{"compound": "Y3InO5S", "space_group": "R3m", "system": "O-site N", "method": "r²SCAN, against HSE06's band edges", "donor level below the CBM [eV]": 1.85, "acceptor charge transition level referenced to the VBM [eV]": 1.42, "energy depth of the deepest N-related level [eV]": 1.20}
{"compound": "MnPd5Cd2", "space_group": "C2/m", "method": "DFT (r2SCAN)", "maximum local magnetic moment [Bohr magnetons]": 4.21, "magnetization [T]": 0.42, "unsigned degree of spin polarisation at EF [%]": 4, "E(lowest non-FM order) − E(FM) [meV per magnetic atom]": 16}